formula, space group, method, minimum optical phonon frequency ω_min at the Γ point (imaginary modes negative) [cm^-1]
Mg5SSe3Te, "Imm2, #44", PET-OMat-S (machine-learned potential), 42.96